DFT results

With r2SCAN+rVV10, we obtain for Sb on the Te site (6-fold site) in BaYCuTe$_3$ (No. 63) (on 1 of 18 sublattice sites) (remark: doubtful) a substitution energy of 1.92 eV.
Calculations on Bi on the Cd site in wurtz-stannite Cu$_2$CdSiS$_4$ (on 1 of 4 sublattice sites) with HSE06 yield a calculated largest gap near E$_F$ of 1.189 eV, a calculated occupied-unoccupied gap of 1.189 eV, a M$_{tot}$ per cell of 1 μB and a highest spin magnetic moment among all atomic sites of 0.399 μB. In the lab, undoped Cu2CdSiS4 (orthorhombic, Pmn21) shows a band gap of 2.45 eV.
Calculations on the Pt$_2$Cu (001) surface (No. 62) (slab thickness = 4.1 Å) with PET-OMAD-S (machine-learned potential) yield a surface energy of 1.92 J m-2.
Calculations on Cs$_2$PdSeTe (No. 44) with optB88-vdW yield a calculated largest gap near E$_F$ of 0.816 eV and a calculated occupied-unoccupied gap of 0.816 eV.
With PBEsol, we obtain for the neutral Al vacancy (5-fold site) in Sr$_2$Ag$_4$ZnAl$_3$ (No. 115) (40-atom cell, chemical potentials of the pure elements) a formation energy of 0.87 eV.
Calculations on BaCuPS$_4$ (No. 82) with r²SCAN yield a cell volume per atom of 26.3 Å³ per atom.
With HSEsol+SOC, we obtain for the Cu$_2$GeSSe$_2$ (100) surface (No. 36) (slab thickness = 5.8 Å) a calculated smallest direct gap of 2.039 eV.
With r2SCAN+rVV10, we obtain for ordered V$_2$Mo$_{0.5}$W$_{0.5}$Ni (No. 65) a cell volume per atom of 13.1 Å³ per atom.
With DSH, we obtain for Li on the W site in 2H-WSe$_2$ (on 1 of 18 sublattice sites) (remark: doubtful) a M$_{tot}$ per cell of 1 μB.
Calculations on the RbSnInCl$_6$ (11$\bar{2}$0) surface (No. 149) (slab thickness = 14.1 Å) with PBEsol yield a surface energy of 0.10 J m-2.
Calculations on the ordered MgSn$_{0.5}$Si$_{0.5}$P$_2$ (100) surface (No. 82) (slab thickness = 8.7 Å) with PBEsol yield an EA of 3.93 eV.
Calculations on the UNi$_2$As$_2$ (100) surface (No. 129) (slab thickness = 8.3 Å) with LDA yield a work function Φ of 4.43 eV.